With SevenNet-0 (machine-learned potential), we obtain for a neutral Mg vacancy (V_Mg) (site 3 of 3) in Mg5Zn2O7 [C2/m] (42-atom cell, from the pure elements) a formation enthalpy of 6.47 eV. With HSE06@PBE, we obtain for the (100) surface of tin(IV) oxide (SnO2) [I4/m] (16.2 Å film) an electron affinity of 6.39 eV. In the lab, SnO2 (P42/mnm) shows an electron affinity of 4.8 eV.